Simulation summary

Within rev-vdW-DF2, the point defect B_{N} (next to 3 Mo and 3 Ru) in TiMo2RuN4 (P-3m1) (1 in every 16 substituted) is found to have a DOS near EF (about ±0.4 eV) of 0.573 states/eV per atom.